Simulation summary

When Fe on Ga's site next to a vacancy of N in wurtzite GaN (P63mc) (charge +1, spin 5/2, about Cs symmetry, nucleus: Fe with 3 N at 1.93 to 1.94 Å, part of the defect and with the most spin) is calculated with r²SCAN on HSE06 geometries (remark: transition-metal guests' couplings missed their lab check; the orbital term is left out, and may be large), the isotropic component of the ⁵⁷Fe A tensor is -6.18 MHz and the iron-57 axial hyperfine constant (A∥ − A<sub>iso</sub>)/2 is -0.98 MHz.
We ran DD-PBE0 on HSE06 geometries on the hydrogen-iron pair (H<sub>i</sub>–Fe<sub>i</sub>) in diamond cubic silicon (charge 0, spin 3/2, about Cs symmetry, nucleus: Fe with 9 Si at 2.39 to 2.88 Å, part of the defect and with the most spin) (remark: transition-metal guests' couplings missed their lab check; the orbital term is left out, and may be large) and found that its isotropic component of the ⁵⁷Fe A tensor is -12.0 MHz and its iron-57 axial hyperfine constant (A∥ − A<sub>iso</sub>)/2 is -2.34 MHz.
When iron in an interstitial position in α-aluminum oxide (charge +3, spin 1/2, about Ci symmetry, nucleus: Fe with 6 O at 1.88 to 1.89 Å and 2 Al at 2.27 Å, part of the defect and with the most spin) is calculated with DD-PBE0 on HSE06 geometries (remark: transition-metal guests' couplings missed their lab check; the orbital term is left out, and may be large), the isotropic component of the ⁵⁷Fe A tensor is -14.6 MHz and the iron-57 axial hyperfine constant (A∥ − A<sub>iso</sub>)/2 is 15.7 MHz.